Simulation summary

According to r²SCAN, O_i point defect near the interface of a-HfO2 on a-Al2O3 (5.1 Å inside a-Al2O3 from interface 2, coordinated by 2 O (q = +2) or 3 Al (q = -2)) (remark: one site in one model; shallow levels aren't counted; includes a wider rearrangement of the stack; the defect moves or rebonds away from this site) has a stable charge with the Fermi level at the VBM of amorphous HfO2 of 0.00 e and a stable charge with the Fermi level at the CBM of amorphous HfO2 of -2 e.

According to r²SCAN, interstitial H near the interface of amorphous HfO2 on amorphous SiO2 (0.1 Å into the amorphous HfO2 from interface 1, bonded to 1 O at charge +1, bonded to 1 Si at charge -1) (remark: one site in one model; shallow levels aren't counted; includes a wider rearrangement of the stack) has a stable charge with the Fermi level at the VBM of amorphous HfO2 of 1 e and a stable charge with the Fermi level at the CBM of amorphous HfO2 of -1 e.